Calculated properties

Formula; Space group; Case; Functional; Remark; Result
NH2- and H-passivated Si(100)-2×1 (one of each per dimer, NH2 lining one side of the row and H the other); -; "Si atom (in C3H9Si; bonded to 3 C, and to N of the surface) of the adsorbed product of the step N-H* + SiMe3(NMe2) → N-SiMe3* + HNMe2, coverage 0.85 per nm²"; HSE06 ΔSCF on r2SCAN+rVV10 geometries; "its lab check passed, but had no case like this; the product may have lower forms"; "binding energy E_b of the silicon 2p3/2 level with respect to the vacuum level of the surface without adsorbates (calibrated to one measured line) 104.81 eV; Si 2p3/2 CLS relative to the substrate component 1.46 eV"
aqueous half-reaction [Cr(OH)2(H2O)4]⁺ + H⁺ + e⁻ ⇌ [Cr(OH)(H2O)4]⁺ + H2O; -; -; ωB97M-V/SMD//B3LYP-D4 with no outer waters; "this method missed its lab check; the method's mean absolute error on like measurements is 0.49 V"; standard potential E° vs. SHE -0.10 V
gas-phase reaction Zr(MeCp)(OiPr)3 → Zr(MeCp)(OiPr)2 + OiPr; -; -; ωB97M-V//PBE0-D3(BJ); not checked against measurements; "ΔH_diss(298 K) of the bond 452.5 kJ/mol; Δ_rG (298 K, 1 bar) 397 kJ/mol; Δ_rG (500 K, 1 bar) 356 kJ/mol; Δ_rG (700 K, 1 bar) 316 kJ/mol"
a-In–Ga–Zn–O with cation ratio In:Ga:Zn = 2:1:1; -; "Ga atom (neighbours O at 1.80, 1.90 and 1.98 Å; nearest metal In at 2.99 Å; 1.69 Å from the defect) with the most spin in its sphere at an O vacancy holding one H (charge 0; as H on metal; the missing O was bonded to 3 In and 1 Zn; nearest metals Ga at 1.7 Å, In at 1.8 Å, In at 2.3 Å, Zn at 2.9 Å and In at 3.6 Å)"; r²SCAN; "a learned potential made the glass; this form is never the stable one in HSE06"; "s-channel spin population in the atom's projector augmented-wave sphere 0.120 electrons; n_p↑ − n_p↓ within the atomic PAW sphere 0.106 electrons; on-site d spin population (PAW sphere) 0.002 electrons"
scission of surface-bound CH3C(O)2CC(CH2)O into surface-bound CH3C(O)O and CH2C(C)O on Rh(211); -; -; rev-vdW-DF2; this method missed its lab check; activation energy (E_a) relative to the adsorbed reactant state 0.59 eV
amorphous phase of InGaZnO4 (270 K/ps quench); -; "O atom (bonded to 1 In and 2 Ga; 3.99 Å from the defect) at interstitial H (charge +1; as a hydroxyl; nearest metals Zn at 2.3 Å, Zn at 2.4 Å, Ga at 2.5 Å, Ga at 2.8 Å and In at 3.2 Å)"; HSE06 on r2SCAN geometries; "such values missed their lab check; a learned potential made the glass"; ¹⁷O quadrupole coupling constant (C_Q) -3.00 MHz
gas-phase dissociation B(AsH3)⁻ (in loosely held pieces) → B⁻ + AsH3; -; -; ωB97M-V//ωB97X-D3(BJ); not checked against measurements; energy change on dissociation at 0 K 0.71 eV
O-site N dopant in amorphous InGaZnO (In/Ga/Zn = 2/2/1); -; at an O site originally bonded to Ga at 1.85 Å, Ga at 1.86 Å, In at 2.25 Å, Fermi level at the conduction band minimum, against ½N2 and ½O2; HSE; "a learned potential made the glass; not checked against measurements, and a related check on crystals missed; a single hole may be bound too weakly; one site in one model"; charged-state formation energy (q = 0) 4.65 eV
IrAl; Pm-3m, No. 221; freestanding 0.64 nm (110) film, 3 atomic layers, with 7.9 F atoms/nm² adsorbed in an ordered layer on the top face; PBEsol + non-self-consistent spin-orbit coupling on rescaled r2SCAN geometries; -; Fermi-level DOS normalized per conductor atom 0.475 states/(eV atom)
single Sn atom on freestanding 1H-WSe2 monolayer with one Se vacancy in the top Se layer; -; -; r2SCAN+rVV10; "not checked against measurements; assumes that the spin changes freely"; "penetration barrier from above, relative to the landing site 6.36 eV; energy barrier for penetration through the sheet from below, measured from the landing site 4.12 eV"
regular silicon-silicon bond near the interface of SiO2 with (001) silicon (structural model 2); -; 1.9 Å into the Si from interface 1, at a site bonded to 2 O + 2 Si, Fermi level at the VBM of Si; HISS; "one site in one model; not checked against measurements"; "energy to form charge state +2 from the neutral as-built site 1.42 eV; energy to form charge state +1 from the neutral as-built site 1.33 eV; energy to form charge state 0 from the neutral as-built site 0.00 eV"
non-crystalline Al2O3 layer over a non-crystalline SiO2 underlayer; -; "Al atom (bonded to 1 H at 1.66 Å and 5 O at 1.84 to 2.23 Å; bonded to the added H; 2.0 Å into the amorphous Al2O3 from the interface) at interstitial H (charge -1; 1.5 Å into the amorphous Al2O3 from the interface) in a stack"; HSE06 ΔSCF; "atoms' shifts narrowly missed their lab check; one small model of the interface; the frozen core made Al's shifts 12% off in test molecules"; core-level shift (CLS) of Al 2p from its mean binding energy inside the pristine (defect-free) amorphous Al2O3 -0.58 eV
bare (110) face of RuAl; -; Cl atom (bonded to Sn) of intact adsorbed SnCl4, coverage 1.00 per nm²; r2SCAN ΔSCF on r2SCAN+rVV10 geometries; "its lab check passed, but had no case like this; partly dissociated, with a bond stretched by over 18%; at best metastable, as a reacted form is lower; a charge-transfer final state, so the main line may lie higher"; binding energy of the Cl 2p3/2 photoemission line (zero at the Fermi level, calibrated using one measured line) 198.01 eV
transition state for gas-phase oxidative addition of Si2H6 to Co(CO)2(NO) to give Co(SiH3)2(CO)2(NO); -; singlet path, step 1 of 2; ωB97X-D3(BJ); spin-contaminated; "length of the silicon–silicon bond that breaks during the reaction 2.38 Å; breaking Si–Si bond order from Mayer analysis 0.82; Co···Si separation for the shorter bond made in the reaction 2.57 Å; Mayer BO of the shorter Co-Si bond created by the reaction 0.32; bond distance d_Co–Si of the longer bond created by the reaction 2.79 Å; MBO of the longer Co–Si bond formed by the reaction 0.24"
O-covered Mo(110) (0.50 ML, threefold sites, 2×1); -; "surface Mo atom (bonded to O and 10 Mo, and to O of the adsorbate; 1.1 Å below the adsorbate-free surface's top heavy atom) beside intact adsorbed tBuCOOH, coverage 0.89 per nm²"; PBEsol ΔSCF on r2SCAN+rVV10 geometries; its lab check passed, but had no case like this; "binding energy of the Mo 3d5/2 photoemission line (zero at the Fermi level, calibrated using one measured line) 228.15 eV; Mo 3d5/2 CLS relative to the substrate component 0.26 eV"
gas-phase reaction MgH2 + H2O → MgH(OH) + H2; -; -; ωB97M(2)//PBE0-D3(BJ); not checked against measurements; reaction enthalpy ΔH_r at T = 298 K -105.1 kJ/mol
Ru; P6_3/mmc, No. 194; carbon atoms inserted at random interstitial positions, 3.1 per 100 lattice sites; GGA-PBEsol; -; "density 12.5 g/cm^3; volume change relative to the perfect crystal with the same number of lattice sites (uncertainty at least 0.5 percentage points) 1.8 %"
one Ti atom on free-standing monolayer 1T-PtSe2 with one Se vacancy in the upper face; -; -; r2SCAN+rVV10; not checked against measurements; "penetration barrier from above, relative to the landing site 3.01 eV; energy barrier for penetration through the sheet from below, measured from the landing site 0.26 eV"
a 3-atom Ag cluster on bare MgO(100); -; unreacted with the surface; r2SCAN+rVV10; "this method missed its lab check; the flat form isn't level"; energy of the heaped or upright form less the flat-lying form -0.18 eV
nonpolar o-phase (Pbcn) HfO2 (110) film with 4 layers of metal ions and vacuum on both sides; -; indexed on a 4.9 × 5.7 × 5.2 Å cell, bare; one-shot HSE06 on r2SCAN+rVV10 orbitals and geometries; "not checked against measurements; the k-mesh can miss a band edge"; average bulk-based EA of the two surfaces 1.21 eV
Ce-alloyed polar Pca2₁ Hf0.5Zr0.5O2 with Ce on 6.25% of cation sites; -; (111) film at -2% biaxial strain, one quasi-random Hf15Zr15Ce2O64 cell, single domain, axis 1 the long one and 3 along the polarization as counted from fluorite; r²SCAN; not checked against measurements; "stiffness matrix element C11 405 GPa; stiffness matrix element C22 411 GPa; stiffness matrix element C33 398 GPa; stiffness matrix element C23 143 GPa; stiffness matrix element C13 133 GPa; stiffness matrix element C12 169 GPa"
vapor-phase ligand metathesis of WOF4 with Zn(C2H5)2 giving WO(C2H5)F3 and Zn(C2H5)F; -; -; ωB97X-D3(BJ); -; "reacting W-F bond length in reactant 1 1.85 Å; Mayer bond index for the W-F bond that reacts in the first reactant 1.02; W partial charge in the first reactant (Hirshfeld scheme) 1.01 e; reacting Zn-C bond distance in reactant 2 1.96 Å; Mayer bond order of the reacting Zn-C bond in the second reactant 0.97; Hirshfeld (stockholder) charge of zinc in the second reactant 0.48 e"
hydroxylated hexagonal La2O3(0001) (10.0 OH nm⁻²); -; "reaction O-Hf(NMe2)3* + H2O → O-Hf(NMe2)2(OH)* + HNMe2 (co-reactant's ligand exchange; following O-H* + Hf(NMe2)4 → O-Hf(NMe2)3* + HNMe2; the grafted Hf is bonded to one O and two OH of the surface), 1.20 nm² cell"; r2SCAN+rVV10; "this method missed its lab check on barriers; a higher saddle may lie on the way; the saddle covers only a later part of the step"; "forward barrier from the beginning of the reaction path 0.54 eV; E_TS relative to separated reactants -0.80 eV; backward barrier from the adsorbed products 0.01 eV; overall reaction barrier, maximum energy rise from any state to a subsequent state, including product desorption 0.66 eV"
clean InP(001) with the (2×4) mixed-dimer reconstruction; -; neutral Si atom on P's site, 2.77 nm² cell; r2SCAN+rVV10; "this method missed its lab check; a carrier lies partly on the slab's underside"; "segregation energy from the seventh atomic layer to the top atomic layer (negative if favourable) -0.40 eV; segregation energy from the seventh atomic layer to the third atomic layer (negative if favourable) -0.38 eV; segregation energy from the seventh atomic layer to the fifth atomic layer (negative if favourable) -0.13 eV"
Cu-for-Al substitution at the Σ3 (112)[1-10] STGB of L1_2 Al3Sc; -; substituting on the most compressed Al site, one solute atom per 1.64 nm²; r²SCAN; not checked against measurements; E_seg relative to a substitutional site in bulk Al3Sc (negative if bound) -0.03 eV
free pair of neutral aluminum and tungsten atoms; -; lowest electronic state found, spin-unrestricted; scalar-relativistic PBE0; unlike r2SCAN's; difference between the numbers of majority- and minority-spin electrons at 0.7 Å 3
the reaction Al(CH3)2ClF* → Al(CH3)2F* + Cl* on Al-terminated Al3Ti(110); -; -; RPBE//rev-vdW-DF2; -; activation energy (E_a) relative to the adsorbed reactant state 0.64 eV
indium gallium oxide (amorphous, 1 In per 1 Ga); -; O atom (bonded to 1 In and 2 Ga at 1.85 to 2.09 Å), defect-free, quenched sample 3; LAK on r2SCAN geometries; "such values missed their lab check; a learned potential made the glass"; ¹⁷O quadrupole coupling constant (C_Q) 5.66 MHz
amorphous In-Ga-Zn oxide (In:Ga:Zn = 4:2:3); -; "O atom (bonded to 1 In and 3 Zn; 3.93 Å from the defect) at interstitial H (charge -1; as a hydroxyl; nearest metals Ga at 2.2 Å, Zn at 2.2 Å, Ga at 2.5 Å, Zn at 2.6 Å and In at 3.1 Å)"; r²SCAN; "such values missed their lab check; a learned potential made the glass; metals trap two of the electrons, and in HSE06 such forms are almost never as stable as charge +1; includes a lasting rearrangement of the glass"; "¹⁷O quadrupole coupling constant (C_Q) 2.51 MHz; EFG asymmetry parameter η 0.81"
SiHFBr + Br⁻ channel of DEA to gaseous SiHFBr2; -; -; PBE0-D3(BJ)//ωB97X-D3(BJ); not checked against measurements; 0 K thermochemical limit for the reaction 0.72 eV
Cu_Al at the Al3Sc(111)/α-quartz SiO2(0001) coincidence interface with O-terminated SiO2; -; substituting on the most open Al site, one solute atom per 0.87 nm², matched at 3:4 surface cells, rotated by 30°, SiO2 strained by 1.7% and 1.7%; r²SCAN; "not checked against measurements; an idealized interface, with no sites tried inside the SiO2; the partner has distorted; a lower structure may exist"; E_seg relative to a substitutional site in bulk Al3Sc (negative if bound) 0.43 eV
gaseous SnCl3(NiPr2); -; -; PBE0-D3(BJ); -; "dipole moment 3.77 D; energy of the highest occupied molecular orbital -6.91 eV; calculated E_LUMO − E_HOMO 4.73 eV; zero-point vibrational energy (ZPVE) 521.0 kJ/mol; standard molar entropy S°_m(298 K) 542 J/(mol K); harmonic vibrational frequency of the most intense IR band 1222 1/cm"